Simulation summary

r2SCAN-D4//ωB97X-D3(BJ) run on gas-phase dissociative ionization e⁻ + YCl2(OEt) → YCl(OEt) + Cl⁺ + 2 e⁻ (remark: not checked against measurements) finished: thermochemical reaction threshold ΔE(0 K) = 18.31 eV
ωB97M-V//ωB97X-D3(BJ) run on the gas-phase dissociative electron attachment e⁻ + CHBr → CBr⁻ + H (remark: not checked against measurements; a ground state's spin is unsure) finished: thermochemical reaction threshold ΔE(0 K) = 1.99 eV